Within transition-state theory on r2SCAN+rVV10, the reaction O-Mo(NtBu)2(NMe2)* + H2O → O-Mo(NtBu)2(OH)* + HNMe2 (co-reactant's ligand exchange; following O-H* + Mo(NtBu)2(NMe2)2 → O-Mo(NtBu)2(NMe2)* + HNMe2; the grafted Mo is bonded to one O of the surface) on α-cristobalite SiO₂(101) with 4.9 single Si-OH groups per nm² (1.63 nm² slab cell) (remark: this method missed its lab check on barriers; the products lie above the transition state) is found to have a log10 of the rate constant in s⁻¹ from the adsorbed state at 400 °C of 9.0.
Within transition-state theory on rev-vdW-DF2//r2SCAN+rVV10, the reaction GeH2* → Ge* + H2(g) (elimination from an adsorbed fragment; the group's H leaves with one of its own H atoms) bridging neighbouring atoms of two dimers in one row (Si and Si) on H-terminated Si(001)-(2×1) except at the reaction site (2.36 nm² slab cell) (remark: not checked against measurements) is found to have a lg(k/s⁻¹) at 400 °C of 3.1, a lg(k/s⁻¹) at 600 °C of 5.6, a lg(k/s⁻¹) at 800 °C of 7.2 and a lg(k/s⁻¹) at 1000 °C of 8.2.
Within transition-state theory on ωB97M-V//r2SCAN+rVV10, the reaction SiH3CH3(g) → SiH3* + CH3* (dissociative adsorption) at the two atoms of one dimer (bare Ge and bare Ge) on H-terminated Si(001)-(2×1) except at the reaction site (2.36 nm² slab cell) (remark: r2SCAN+rVV10 missed its lab check on barriers) is found to have a log10 of the rate constant in s⁻¹ from the adsorbed state at 800 °C of 5.1 and a log10 of the rate constant in s⁻¹ from the adsorbed state at 1000 °C of 6.2.